| compound | case | method | remark | result |
|---|---|---|---|---|
| a 6-layer stack of InSe in AbbA BccB CaaC AbbA BccB CaaC stacking | sites lettered from the bottom, anions in capitals | rev-vdW-DF2 with spin-orbit coupling | not checked against measurements | fraction of the VBM state localized on layer 6 from the bottom 9 %; Γ-valley conduction band edge E<sub>c</sub> relative to the vacuum level on the upper side -5.090 eV; layer-projected weight of the conduction band minimum (CBM) on layer 1 from the bottom 12 %; layer-projected weight of the conduction band minimum (CBM) on layer 2 from the bottom 16 %; layer-projected weight of the conduction band minimum (CBM) on layer 3 from the bottom 18 %; layer-projected weight of the conduction band minimum (CBM) on layer 4 from the bottom 19 % |
| a 6-layer stack of MoS2 in AbA BcB AbA BcB AbA BcB stacking | sites lettered from the bottom, anions in capitals | HSE06 on r2SCAN+rVV10 geometries | not checked against measurements | fraction of the VBM state localized on layer 6 from the bottom 3 %; CB edge position (K point) vs. top vacuum level -4.269 eV; layer-projected weight of the conduction band minimum (CBM) on layer 1 from the bottom 0.00 %; layer-projected weight of the conduction band minimum (CBM) on layer 2 from the bottom 0.00 %; layer-projected weight of the conduction band minimum (CBM) on layer 3 from the bottom 50 %; layer-projected weight of the conduction band minimum (CBM) on layer 4 from the bottom 0.00 % |
| 7-layer stack of BN in Ab Bc Ca Ab Bc Ca Ab stacking | atomic planes listed from the bottom, A/B/C for anions and a/b/c for cations | rev-vdW-DF2 with spin-orbit coupling | not checked against measurements | fraction of the VBM state localized on layer 6 from the bottom 0.00 %; fraction of the VBM state localized on layer 7 from the bottom 0.00 %; E<sub>C</sub>(M) − E<sub>vac</sub>,top -1.607 eV; layer-projected weight of the conduction band minimum (CBM) on layer 1 from the bottom 0.00 %; layer-projected weight of the conduction band minimum (CBM) on layer 2 from the bottom 0.00 %; layer-projected weight of the conduction band minimum (CBM) on layer 3 from the bottom 2 % |
| 8L WSe<sub>2</sub> (AbA BcB CaC AbA BcB CaC AbA BcB stacking) | atomic planes listed from the bottom, A/B/C for anions and a/b/c for cations | r2SCAN+rVV10 | not checked against measurements | fraction of the VBM state localized on layer 6 from the bottom 30 %; fraction of the VBM state localized on layer 7 from the bottom 43 %; fraction of the VBM state localized on layer 8 from the bottom 15 %; vacuum-aligned CBM at fractional position 0.56 along Γ→K (top-side vacuum reference) -4.073 eV; layer-projected weight of the conduction band minimum (CBM) on layer 1 from the bottom 23 %; layer-projected weight of the conduction band minimum (CBM) on layer 2 from the bottom 37 % |